Simulation summary

LDA gives Si5C in I-4m2 (+1% uniaxial strain along [001]) a density of states within about 0.2 eV of the Fermi level of 0.056 states/eV per atom.
SCAN gives fcc indium metal a density of states within about 0.2 eV of the Fermi level of 0.439 states/eV per atom and a mean Fermi velocity of 15.09 10⁵ m/s.